Crystal	Space group	Case	Functional	Result
GeTiO$_3$	-	atomically thin sheet	PBEsol	CBM depth below vacuum 4.0 eV
KTiSe2	R3m	-4.5% biaxial strain in the (0001) plane	WC	computed bandgap energy 0.0 eV